layered hexagonal ZnO doped with 25 cat% Ca, held flat, unstressed, disorder represented by a single Zn36Ca12O48 quasirandom cell
functional: r2SCAN+rVV10
remark: not checked against measurements
a-axis lattice constant: 3.534 Å
unit-cell edge c: 4.553 Å

the reaction Rh(EtCp)(chd)(g) + 39/4 O2(g) → Rh(s) + C6H6(g) + 7 CO2(g) + 11/2 H2O(g), chd: 1,3-cyclohexadiene
functional: r2SCAN+rVV10//rev-vdW-DF2
remark: this method missed its lab check, putting depositions too far uphill
electronic reaction energy ΔE_r: -40.30 eV
Gibbs free energy of reaction at 200 °C and 1 bar partial pressure of each gas: -41.84 eV
Gibbs free energy of reaction at 300 °C and 1 bar partial pressure of each gas: -42.21 eV
Gibbs free energy of reaction at 400 °C and 1 bar partial pressure of each gas: -42.57 eV

gaseous TiCp(NMe2)3⁺, doublet, cation of: (cyclopentadienyl)tris(dimethylamido)titanium
functional: ωB97X-D3(BJ)
shortest distance from the central titanium atom to a ligand carbon atom: 2.322 Å
maximum Ti–C distance (central atom to ligand): 2.377 Å
shortest distance from the central titanium atom to a ligand nitrogen atom: 1.860 Å
maximum Ti–N distance (central atom to ligand): 2.113 Å
θ_min(Cp–Ti–N): 108 deg
max ∠(Cp–Ti–N): 120 deg

non-crystalline InGaZnO4 formed by cooling at 270 kelvin per picosecond, Zn atom (bonded to 5 O; 3.87 Å from the defect) at an O vacancy holding one H (charge +1; as H on metal; the missing O was bonded to 2 In and 1 Ga; nearest metals Ga at 1.9 Å, In at 2.1 Å, In at 2.5 Å, Ga at 3.5 Å and In at 3.5 Å)
functional: DFT (r2SCAN)
remark: such values missed their lab check; a learned potential made the glass
⁶⁷Zn quadrupole coupling constant (C_Q): 25.1 MHz
asymmetry parameter η of the electric field gradient tensor: 0.48

V_O defect in amorphous In-Zn oxide, In/Zn = 1/1, E_F − E_CBM = 0, Δμ = 0 with respect to ½O2
functional: DD-PBE0
remark: a learned potential made the glass; not checked against measurements
σ_Ef at the most stable site, over samples, q = +2: 0.24 eV
σ_Ef at the most stable site, over samples, q = 0: 0.20 eV

S in place of one Al atom in the top plane of the Al/Co-terminated CoAl(110) surface
functional: r2SCAN+rVV10 on rescaled rev-vdW-DF2 geometries
remark: the same calculation in rev-vdW-DF2 missed its lab check on pure metals; the slab may have a lower magnetic state
S-for-Al substitutional energy with μ(S) = E(H2S, gas) − E(H2, gas) and μ(Al) = E(solid Al) per atom: 0.29 eV
segregation energy ΔE_seg referenced to a like site 4.1 Å beneath the surface (negative values favour this site): -2.53 eV

Si cluster model Si(SiH3)F2-H undergoing Si-H oxidation by aqueous HO2⁻, extra explicit H2O: 3, etchant: 1 mol/L, reaction type: multistep oxidation
functional: DLPNO-CCSD(T)/CBS//B3LYP-D4 plus ωB97M-V/SMD solvation
remark: this method missed its lab check
ΔG‡ at 25 °C (maximum rise in G from the reactants or any prior minimum): 52.4 kJ mol⁻¹
base-10 logarithm of the per-bond Eyring rate in s⁻¹ at 25 °C and an etchant concentration of 1 mol L⁻¹: 3.6

alpha-Al2O3 (space group R-3c), La on Al's site, neutral, La relaxed off the site, averaged over directions
functional: HSE06 (partly with r2SCAN force constants) + T-matrix and Boltzmann transport
remark: the same calculation in r2SCAN missed its lab check; may not be converged in the phonon mesh
concentration of defects at which the phonon thermal conductivity at room temperature falls by 10%: 1.5e+19 cm^-3
concentration of defects at which the phonon thermal conductivity at room temperature falls by 50%: 2.7e+20 cm^-3

hydroxylated bixbyite Y2O3(111), with 3.1 bridging OH per nm², reaction O-H* + MoO2Cl2 → O-MoO2Cl* + HCl (first ligand exchange), 1.94 nm² cell
functional: r2SCAN+rVV10
R(H-Cl) in the transition-state geometry, new bond: 1.67 Å
R(Mo-O) in the transition-state geometry, new bond: 1.87 Å
d(O–H) at the TS (bond cleaved): 1.10 Å
d(Mo–Cl) at the TS (bond cleaved): 3.07 Å
lower bound on ν_imag at the transition state: 174 cm⁻¹

1L α-In2Se3, -2% in-plane biaxial strain, coherent polarization reversal, lattice parameters held fixed
functional: r2SCAN+rVV10
remark: not checked against measurements
switching barrier: 21.20 meV per 5-atom cell

Si(100)-2×1:H, with a single H on every dimer atom, reaction SiHCl3 → SiHCl2* + Cl* (opening one of the surface's Si-Si bonds), 1.18 nm² supercell
functional: rev-vdW-DF2//r2SCAN+rVV10
remark: not checked against measurements
reaction energy to the adsorbed products, relative to the separated reactants: -0.06 eV

the gas-phase dissociative electron attachment e⁻ + RhCp(PMe3) → RhCp⁻ + PMe3
functional: B2GP-PLYP-D3(BJ)//ωB97X-D3(BJ)
remark: not checked against measurements; a ground state's spin is unsure
0 K thermochemical limit for the reaction: 1.52 eV

the reaction AlHCl* → AlCl* + H* on Mo(110)
functional: optB88-vdW//rev-vdW-DF2
remark: the same calculation in rev-vdW-DF2 missed its lab check
energy barrier for the surface reaction from the adsorbed initial state: 0.19 eV

CuAl2 (space group I4/mcm), free-standing 0.75 nm thick (101) film, 12 atomic layers, both faces Al-terminated and cut 0.34 Å above the next Cu layer, 300 K, current along [1-1-1]
functional: PBEsol on rescaled r2SCAN geometries
remark: not checked against measurements
ballistic-limit G/W (chemical potential shift Δμ = -0.2 eV): 6.74 G₀/nm
ballistic-limit G/W (chemical potential shift Δμ = -0.1 eV): 6.41 G₀/nm
ballistic-limit G/W (chemical potential shift Δμ = +0.1 eV): 7.27 G₀/nm
ballistic-limit G/W (chemical potential shift Δμ = +0.2 eV): 7.85 G₀/nm

AlN (space group P63mc), recoiling N atom, wurtzite structure, bonded to 4 Al, 192-atom cell at 0 K, kicked about 3° off [000-1], 3° from pointing at a bonded neighbour, on a line that passes 0.1 Å from the Al atom 1.9 Å ahead
functional: r2SCAN molecular dynamics
maximum PKA displacement at a recoil energy of 11.9 eV: 1.10 Å
maximum PKA displacement at a recoil energy of 14.3 eV: 1.17 Å
maximum PKA displacement at a recoil energy of 17.2 eV: 1.24 Å
maximum PKA displacement at a recoil energy of 20.6 eV: 1.30 Å
maximum PKA displacement at a recoil energy of 24.8 eV: 1.36 Å
maximum PKA displacement at a recoil energy of 29.7 eV: 1.41 Å

dissociation of adsorbed SiCH3 into adsorbed CH3 and Si on Ni/Si-terminated NiSi(111)
functional: optB88-vdW//rev-vdW-DF2
remark: the same calculation in rev-vdW-DF2 missed its lab check
energy barrier for the surface reaction from the adsorbed initial state: 1.29 eV